Computed values

## freestanding Hf0.5Zr0.5O2 membrane with (111) faces and 5 cation layers, derived from the monoclinic P21/c polymorph, Hf and Zr ordered on alternate planes, 1 peroxide-forming O added to each side of the 49 Å² slab cell
r²SCAN+rVV10 results
remark: not checked against measurements
avg. O bond length (O CN = 2, lower-E_vac side): 1.99 Å
average Bader charge of 2-fold cation-coordinated oxygen at the lower-vacuum-level surface: -1.23 e
avg. O bond length (O CN = 3, lower-E_vac side): 2.13 Å
average Bader charge of 3-fold cation-coordinated oxygen at the lower-vacuum-level surface: -1.32 e
avg. O bond length (O CN = 4, lower-E_vac side): 2.20 Å
average Bader charge of 4-fold cation-coordinated oxygen at the lower-vacuum-level surface: -1.35 e

## substrate-free ZrO2 film with a thickness of 5 cation layers, cut parallel to the (111) plane of the polar Pca21 crystal, bulk polarization along c, 1×2 supercell, OH⁻ on the positive termination and H⁺ on the negative one, each at a coverage of 1 per 92 Å² cell
r²SCAN+rVV10 results
remark: not checked against measurements
⟨M–O⟩ bond length of 2-coordinated O at the positive polar (P⁺) termination: 2.02 Å
average Bader charge of 2-fold coordinated O on the positive polar surface: -1.28 e
⟨M–O⟩ bond length of 3-coordinated O at the positive polar (P⁺) termination: 2.19 Å
average Bader charge of 3-fold coordinated O on the positive polar surface: -1.34 e
⟨M–O⟩ bond length of 4-coordinated O at the positive polar (P⁺) termination: 2.20 Å
average Bader charge of 4-fold coordinated O on the positive polar surface: -1.35 e

## a free-standing (210) film of 3 cation layers cut from antipolar orthorhombic (Pbca) HfO2, indexed on a 10.0 × 5.2 × 5.0 Å cell, bare
r²SCAN+rVV10 results
remark: not checked against measurements; it may have no barrier to the lower form; only metastable
average M–O_2c bond length at the higher-vacuum-level surface: 2.01 Å
mean atoms-in-molecules (AIM) charge per O atom bonded to 2 cations at the face whose vacuum level lies higher: -1.28 e
average M–O_3c bond length at the higher-vacuum-level surface: 2.17 Å
mean atoms-in-molecules (AIM) charge per O atom bonded to 3 cations at the face whose vacuum level lies higher: -1.33 e